Calculated properties

Task: estimate the DD-RSH-CAM result for a Gd dopant on a Ga site in rhombohedral zinc indium gallium oxide ZnInGaO$_4$ (R3m) (remark: this charge state isn't settled).
Answer: r$_{min}$(Gd–O), charge state q = +2 2.06 angstrom, displacement of Gd from the lattice site in charge state +2 0.55 angstrom, r$_{min}$(Gd–O), charge state q = +1 2.13 angstrom, displacement of Gd from the lattice site in charge state +1 0.06 angstrom, r$_{min}$(Gd–O), charge state q = 0 2.14 angstrom and displacement of Gd from the lattice site in charge state 0 0.04 angstrom